formula & space group & system & theory & calculated smallest direct gap [eV] & harmonic mean of the directional hole effective masses [m_0] \\
\hline
α-tetrathiafulvalene (C6H4S4) & P2_1/c, no. 14 & +1.5% biaxial strain in the (001) plane & HSE06+D3(BJ) & 2.281 & 2.173 \\